InBN2 (P-4m2), +1.5% uniaxial strain along [110] / GW (G0W0 from PBE) / calculated E_gap 1.3 eV
ScN (P63mc), on the lattice of InN / hybrid DFT (HSE06) / calculated minimum direct band gap 4.074 eV; vs measured: unstrained ScN (rock-salt, Fm-3m): smallest direct gap = 2.1 eV